DFT results

Task: estimate the r2SCAN+rVV10 result for a surface Ta atom (bonded to H and 10 Ta, and to C of the adsorbate; 0.2 Å above the adsorbate-free surface's top heavy atom; one of 2 alike) beside reacted Ru(EtCp)2 (split into C14H17Ru (on Ta) and H (on Ta)) on clean Ta(110) surface (coverage 0.81 × 10¹⁴ cm⁻²) (remark: other products may be lower).
Answer: r(Ta-H) 2.09 Å, d$_{min}$(Ta–Ta) 2.82 Å, max. Ta-Ta bond distance 3.34 Å and surface–adsorbate Ta–C bond length 2.44 Å